First-principles data

Within hybrid DFT (HSE06), Cd substituting for In (11-fold site) in CaPtIn5 in P4/mmm (1 in 20) is found to have a substitution energy of 0.08 eV. Ag substituting for Pd (next to 4 Al and 8 Pd) in TaPd6Al in P4/mmm (1 in 24) was studied in rev-vdW-DF2 (remark: doubtful: it includes the strain energy of another functional's geometry), where its substitution energy equals 0.90 eV. Within DFT-PBEsol, Sc substituting for Al (site 1 of 2) in D022 VAl3 in I4/mmm (1 in 27) is found to have a substitution energy of 0.44 eV. Within BEEF-vdW, the Hg_{Zn} defect (site 2 of 2) in monoclinic ordered Cd₀.₄Zn₀.₆S in #5 (1 in 9) (remark: doubtful: it includes the strain energy of another functional's geometry) is found to have a substitution energy of 1.73 eV. Within WC, La substituting for Sr in SrMg2Au in Cmcm (1 in 8) (remark: doubtful: it includes the strain energy of another functional's geometry) is found to have a substitution energy of 0.01 eV. Within r2SCAN+SOC, the Sc_{Y} defect (next to 7 Pd) in orthorhombic Y₄Pd₃Cu in #25 (1 in 16) (remark: doubtful: it includes the strain energy of another functional's geometry) is found to have a substitution energy of 0.24 eV. Within r2SCAN+rVV10, the Cd_{In} defect in hexagonal InGaS₃ in #169 (1 in 6) is found to have a substitution energy of 1.56 eV. Within PET-OMat-S (machine-learned potential), the Ag_{Nb} defect (7-fold site) in tetragonal Nb₅Se₄ in #87 (1 in 15) is found to have a substitution energy of 1.33 eV. The N_{O} defect in pinchite (Hg₅O₄Cl₂) (1 in 16) was studied in DFT (LDA) (remark: doubtful: it includes the strain energy of another functional's geometry), where its substitution energy equals 3.45 eV. The Au_{Cu} defect in cubic LaCu₄Ga in #216 (1 in 16) was studied in DFT-PBEsol, where its substitution energy equals -0.47 eV. The Y_{Ca} defect (site 2 of 3) in tetragonal SrCa₆Mg₂ in #123 (1 in 24) was studied in r2SCAN+SOC (remark: doubtful: it includes the strain energy of another functional's geometry), where its substitution energy equals 0.39 eV. The Pt_{Ti} defect in tetragonal TiAu₂ in #139 (1 in 9) was studied in PET-OMat-S (machine-learned potential), where its substitution energy equals 1.83 eV.